{"compound": "Mn2TiCrTe6", "space_group": "R3", "system": "Sn substituting for Mn (next to 6 Te and 1 Ti), 1 in 8", "method": "mBEEF", "DOS near EF (about ±0.4 eV) [states/eV per atom]": 0.461, "spin polarization near the Fermi level [%]": 6.05, "total spin magnetic moment of the cell [μB]": 7.02, "largest on-site spin moment [μB]": 3.995}
{"compound": "ordered Mg₀.₂Hg₀.₈S₀.₂Se₀.₈", "space_group": "Cm", "method": "r2SCAN", "cell volume per atom [Å3/atom]": 28}
{"compound": "TaTi2C2Si", "space_group": "P-3m1", "system": "neutral Ti-on-Si antisite, 48-atom cell, from the pure elements", "method": "r2SCAN+SOC", "remark": "doubtful: it includes the strain energy of another functional's geometry", "ΔEf [eV]": 1.4}
{"compound": "ordered ReSe₀.₅Te₁.₅", "space_group": "P-1", "system": "point defect Reᵢ[0], 36 atoms per supercell, pure elements as reference", "method": "r2SCAN", "remark": "doubtful: it includes the strain energy of another functional's geometry", "ΔEf [eV]": 4.5}